DFT results

* a-InGaZnO₄ (low density, 5.53 g/cc), O atom (neighbours Ga at 1.86 Å (which has 4 O), Zn at 1.95 Å (4 O), In at 2.19 Å (5 O); H at 1.76 Å; 1.76 Å from the defect) with the most spin in its sphere at an O vacancy holding two H (charge +1; as two H on metals; the missing O was bonded to 2 In, 1 Ga and 1 Zn; nearest metals Ga at 1.7 Å, Zn at 2.0 Å, In at 2.6 Å, In at 2.9 Å and Ga at 3.1 Å): HSE06 on r2SCAN geometries (remark: a learned potential made the glass; the structure isn't a minimum in HSE06; this form is never the stable one in HSE06) Fermi contact coupling A_iso of ¹⁷O -111 MHz, smallest-magnitude principal value of the ¹⁷O hyperfine tensor -61.0 MHz, intermediate-magnitude principal component of the oxygen-17 hyperfine interaction -62.0 MHz, principal value of A(¹⁷O) with the largest magnitude -208 MHz
* a-GaZnO (Ga:Zn = 5:1), O atom (neighbours Ga at 1.84 Å (which has 3 O), Ga at 1.85 Å (4 O), Zn at 2.05 Å (5 O); 3.24 Å from the defect) at an O vacancy (charge +1; the missing O was bonded to 2 Ga and 1 Zn; nearest metals Ga at 1.8 Å, Zn at 2.0 Å, Ga at 2.7 Å, Ga at 3.2 Å and Ga at 3.7 Å): HSE06 on r2SCAN geometries (remark: not checked against measurements; a learned potential made the glass; this form is never the stable one in HSE06) Fermi contact coupling A_iso of ¹⁷O -39.7 MHz, smallest-magnitude principal value of the ¹⁷O hyperfine tensor -30.2 MHz, intermediate-magnitude principal component of the oxygen-17 hyperfine interaction -31.0 MHz, principal value of A(¹⁷O) with the largest magnitude -57.8 MHz